GGA-PBEsol predicts that RuNbN2 [P-6m2, hexagonal] has a volume of 10.3 Å³/atom.